Simulation summary

We ran r2SCAN+U and HSE06 on WInSr2O6 (P2_1/c, monoclinic) and found that its electronic permittivity is 4.26, its ionic permittivity is 15.4, its refractive index is 2.06, its birefringence is 0.003, its reflectance below the gap is 0.120 and its electronic polarisability is 16.6 Å³ per formula unit.
When PtNiZnO4 (Imma, orthorhombic) is calculated with r2SCAN+U and HSE06, the electronic permittivity is 4.96, the ionic permittivity is 4.14, the refractive index is 2.23, the birefringence is 0.304, the reflectance below the gap is 0.145 and the electronic polarisability is 10.4 Å³ per formula unit.